Calculated properties

crystal & system & functional & result \\
\hline
transition state in the aqueous oxidation of the Si-Si bond of Si(SiH3)3-SiH3 (a cluster model of silicon) by H2O2 with HCl & 3 further explicit waters, etchant at 1 mol/L, its parts already together, one-step oxidation; at this point: 2 Si-O bonds form, Si-Si breaks, O-O breaks and 2 H transfers & ωB97M-V/SMD//B3LYP-D4 & Wiberg bond order (WBO) of the silicon–silicon bond to the leaving group 0.80; partial charge on the central Si from IAO population analysis -0.20 e; IAO charge on the leaving Si 0.59 e; WBI(Si–O, forming) 0.12 \\
INT1 for the aqueous NH$_2$O⁻ cleavage of Si-Si in SiH$_2$(OH)-SiH$_3$ (cluster model of silicon) & 3 further explicit waters, etchant at 1 mol/L, associative path; at this point: adduct & ωB97M-V/SMD//B3LYP-D4 & Wiberg bond order (WBO) of the silicon–silicon bond to the leaving group 0.93; partial charge on the central Si from IAO population analysis 0.89 e; IAO charge on the leaving Si 0.27 e \\